First-principles data

With rev-vdW-DF2, we obtain for I3ClF12 in Cm, monoclinic a mean nearest-neighbour (NN) distance of iodine for a coordination number of 2 of 1.940 Å and a mean nearest-neighbour (NN) distance of chlorine for a coordination number of 2 of 1.688 Å.
With r²SCAN+D3(BJ), we obtain for Bi4I3Br in Cm, monoclinic a mean nearest-neighbour (NN) distance of iodine for a coordination number of 2 of 3.111 Å and a mean nearest-neighbour (NN) distance of bromine for a coordination number of 2 of 2.939 Å.
With GGA-PBEsol, we obtain for Cs2Pb2ICl3Br2 in Fmmm a mean nearest-neighbour (NN) distance of iodine for a coordination number of 2 of 3.128 Å.